reaction Mo(PF₃)₅(g) + e⁻ → Mo(PF₃)₄(g) + PF₃⁻(g) by B2GP-PLYP-D3(BJ)//ωB97X-D3(BJ) (remark: not checked against measurements) => reaction threshold energy from thermochemistry at 0 K 2.17 eV
SiMe3(NHSiMe3) adsorbed on fluorinated wurtzite ZnO(10-10), with 11.9 F per nm², non-dissociative adsorption, θ = 0.50 nm⁻² by rev-vdW-DF2//r2SCAN+rVV10 (remark: not checked against measurements; the surface is metastable, as it has a lower form; a bond of the surface opens) => ΔE_ads (negative means binding) -1.46 eV
Ta(CH₃O)(NH)* dissociation into Ta(CH₃O)* + NH* on the nitrogen-terminated (10-11) surface of ε-TaN by rev-vdW-DF2 (remark: this method missed its lab check; the saddle has no imaginary mode on a rigid slab) => activation energy (E_a) relative to the adsorbed reactant state 0.74 eV
the gas-phase dissociation RuOI → RuO + I by B2GP-PLYP-D3(BJ)//ωB97X-D3(BJ) (remark: not checked against measurements; a ground state's spin is unsure) => bond cleavage energy at 0 K 2.58 eV
electron-attachment-induced cleavage of vapor-phase SiBr₂I₂ into neutral SiBrI₂ and the atomic bromine anion by CCSD(T)//ωB97X-D3(BJ) (remark: not checked against measurements) => reaction threshold energy from thermochemistry at 0 K 0.34 eV
HfCp(NMe2)3 adsorbed on hydroxylated monoclinic HfO2(-111), with 2.3 terminal OH and 2.3 bridging OH per nm², non-dissociative adsorption, θ = 0.76 nm⁻² by r2SCAN+rVV10 (remark: not checked against measurements) => ΔE_ads (negative means binding) -1.42 eV
amorphous SiO2 with 4.1 OH per nm², isopropoxodimethylaluminium adsorbed on a full inhibitor layer of acetic acid (bound by AcOH + OH* → C2H3O2* + H2O; 3.4 per nm²), less one molecule per cell,, 1.45 nm² cell by r2SCAN+rVV10 (remark: not checked against measurements; one patch of a glass that a learned potential made; the slab has a lower form) => adsorption energy for molecular (undissociated) adsorption, negative if favourable -1.44 eV
interstitial H in non-crystalline Ga₂O₃, q = +1, hydroxyl site: O coordinated by Ga (1.89 Å), Ga (1.97 Å), next O 1.83 Å away from H by r²SCAN (remark: a learned potential made the glass; this method's wavenumbers just missed their lab check) => ω(O-H), harmonic stretch 3453 cm^-1, d_O-H 0.979 Å, Bader charge of H 0.62 e
half-OH, half-H terminated Si(100)-(2×1) surface (one of each per dimer, every OH on the same side of the row) with F in place of 2.5 OH per nm², 1.18 nm² slab cell by r2SCAN+rVV10 (remark: this method missed its lab check on level shifts) => E_VBM − E_vac for the upper half of the slab -5.64 eV, E_CBM − E_vac for the slab's top half -4.31 eV
tetragonal HfNi₂Si₂ (I4/mmm, #139), relaxed using the r2SCAN functional by r2SCAN + Boltzmann transport with a constant relaxation time (remark: this method missed its lab check on Hall coefficients for a constant mean free path) => ordinary low-field Hall coefficient R_H for B ∥ a at 295 K (negative for electrons) 1.24 ×10⁻¹⁰ m³/C, ordinary part of the weak-field Hall coefficient at 295 K for H//c (R_H < 0 if electron-like) 0.353 ×10⁻¹⁰ m³/C, ordinary R_H at 295 K (low-field limit, directional average, negative if electron-like) 0.947 ×10⁻¹⁰ m³/C
a-Al₂O₃ with a surface OH coverage of 7.2 per nm², reaction [C5H7O2]* + MoCp2H2 → H* + [C5H7O2]MoH(C5H5)2 (MoCp2H2 = bis(cyclopentadienyl)dihydridomolybdenum) at a full inhibitor layer of acetylacetone (enol) (bound by Hacac + OH* → C5H7O2* + H2O; 3.6 per nm²), A = 1.11 nm², P = 10 Pa by transition-state theory on optB88-vdW//r2SCAN+rVV10 (remark: not checked against measurements; from a constrained structure, not a true saddle; one patch of a glass that a learned potential made; the final products' energy is unknown; the slab has a lower form; with estimated vibrations) => log10 of net reaction events per site per second at 150 °C, disregarding competing reactions -94.9, log10 of net reaction events per site per second at 250 °C, disregarding competing reactions -76.9, log10 of net reaction events per site per second at 350 °C, disregarding competing reactions -64.7
La-substituted wurtzite AlN (33.3% cation-site substitution), (0001) film, ε_xx = ε_yy = -2%, single SQS cell (Al₃₂La₁₆N₄₈), single ferroelectric domain by r2SCAN+rVV10 (remark: not checked against measurements) => 33 component of the piezoelectric stress tensor e 0.76 C/m², 31 component of the piezoelectric stress tensor e -0.86 C/m², 15 component of the piezoelectric stress tensor e -0.89 C/m², e31,f -1.19 C/m²
clean RuAl(110), C atom (in C2H5S; bonded to 2 H, C and S) of reacted EtSH (split into C2H5S (on Ru) and H (on Ru)), at a coverage of 1.00/nm² by r2SCAN on r2SCAN+rVV10 geometries (remark: other products may be lower) => C Bader charge (ground state) -0.13 e, QTAIM charge of C in the presence of the core hole, including the hole's charge -1.08 e, screening electrons gained by the adsorbate with the core hole (Bader count, which overstates charge transfer) 0.63
2H-WSe₂ (P6₃/mmc, #194), substitutional antimony impurity at the selenium site (Sb_Se) by DD-RSH-CAM (remark: this method missed its lab check) => highest stable charge state 0.00 e, minimum stable charge q_min -1 e
gas-phase dissociation SnCl2(OEt)⁺ → SnCl(OEt) + Cl⁺ by ωB97M-V//ωB97X-D3(BJ) (remark: not checked against measurements; the ion is at best metastable) => E_diss at 0 K 6.59 eV
clean molybdenum (110) surface, inhibitor layer of butanethiol (bound by BuSH → C4H9S* + ½ H2), 1.54 nm² supercell, coverage of 0.7 molecules/nm² by r2SCAN+rVV10 => surface work function 4.15 eV
monoclinic InGaZnO₄ (P2/m, #10), substitutional manganese impurity at the gallium site (Mn_Ga), ordered-cation model, N↑ − N↓ equivalent to 2 μB at q = +2 and 3 μB at q = +1 by DD-r2SCAN => (2+/+) CTL above the VBM 0.46 eV, (2+/+) CTL below the CBM 3.63 eV
adsorbate-free Ru(0001), surface Ru atom (bonded to H and 9 Ru, and to Si of the adsorbate; 0.1 Å above the adsorbate-free surface's top heavy atom; one of 3 alike) beside reacted SiH3(NiPr2) (split into C6H14NSi (on Ru) and 3 × H (on Ru)), at a coverage of 0.99/nm² by RPBE ΔSCF on r2SCAN+rVV10 geometries (remark: its lab check passed, but had no case like this; other products may be lower) => Fermi-referenced Ru 3d5/2 XPS binding energy calibrated to a single measured peak 279.64 eV, Ru 3d5/2 CLS relative to the substrate component -0.36 eV
monolayer SnSe in the SnS structure, with +4% biaxial strain applied, after relaxing an initially polar structure by PBEsol (remark: not checked against measurements) => 2D membrane stress in the armchair (AC) direction (+ tensile, − compressive) 1.57 N/m, zigzag-direction 2D stress (positive in tension) 2.27 N/m
a rearranged form of fluorinated monoclinic ZrO2(-111), with F, after replacing 0.8 O per nm² by 2 F each, 1.33 nm² cell by r2SCAN+rVV10 (remark: a rebuilt layer, which a real surface needn't reach) => E_vac(modified) − E_vac(unmodified), each relative to the potential deep in the slab 0.09 eV
N in place of O in the a-Al₂O₃ stack between TiN(001) electrodes, in amorphous Al₂O₃, 8.1 Å from the outermost electrode layer at interface 1, site with 3 Al nearest neighbours, areal density 8.6×10¹³ cm⁻² by r²SCAN (remark: one site in one model; includes a wider rearrangement of the stack; not checked against measurements) => E_f(E_F,electrode) relative to molecular N₂ and molecular O₂ 2.43 eV
HF + bare WC(0001) (W-terminated) system, non-dissociative adsorption, θ = 1.14 nm⁻² by vdW-DF2 => d_min(F_ads-W_surf) 2.57 Å
gaseous RuO4, name: ruthenium tetroxide by B2GP-PLYP-D3(BJ)//ωB97X-D3(BJ) (remark: not checked against measurements; the double hybrid and the other functionals disagree) => IE_ad 13.53 eV, vertical detachment energy of the anion 2.03 eV
gas-phase dissociation SrCp2⁻ → SrCp⁻ + Cp by ωB97M-V//ωB97X-D3(BJ) (remark: not checked against measurements) => E_diss at 0 K 3.28 eV